{"formula": "Pb₃Si₅", "sg": "Pmm2, orthorhombic", "case": "P at the Si position (P_Si) (site 2 of 5), 1 in 20", "xc": "PBEsol", "substitution energy [eV]": -0.28}